{"formula": "Zr6PdSe2", "case": "(10-10)-cut slab, slab thickness of about 13 Å, indexed in the ordered cell, Zr atoms nearest the surface replaced with Hf", "xc": "HISS", "theoretical band gap [eV]": 0.00}
{"formula": "TiCoPtCu", "sg": "Pmmm", "xc": "HSE03", "density of states within about 0.4 eV of the Fermi level [states/eV per atom]": 0.268}